Formula & Space group & Theory & Volume-specific absorption cross-section σ$_{abs}$/V of a small sphere in H₂O (400–700 nm) [μm²/μm³] & Volume-specific absorption cross-section σ$_{abs}$/V of a small sphere in H₂O (700–1350 nm) [μm²/μm³] \\
\hline
monoclinic AgGa$_4$Bi intermetallic & C2/m & r2SCAN & 8.0 & 2.4 \\